Calculated properties

CuAu-ordered Ga₀.₅Al₀.₅As (P4̄m2); PET-OMat-S (machine-learned potential); energy relative to the C222 order: -0.216 meV/atom
ordered Hf₀.₂₅Ti₀.₇₅O₂ (P2/c), P2/c order with 50% unlike pairs; r2SCAN (remark: doubtful: it includes the strain energy of another functional's geometry); energy relative to the C222 order: 1.359 meV/atom
ZrGe₃O₈ (P2/c), P2/c order with 50% unlike pairs; MACE-MPA-0 (machine-learned potential); energy relative to the C222 order: 8.759 meV/atom
Ga₂AlP₃ (I4̄m2); r2SCAN (remark: doubtful: it includes the strain energy of another functional's geometry); energy relative to the C222 order: -0.444 meV/atom
HfGeSi2O8 (P1); PBEsol; energy relative to the C222 order: -102.8 meV/atom